* FeMo3O6 [Pc]: r2SCAN+U shear modulus G 59 GPa, E 160 GPa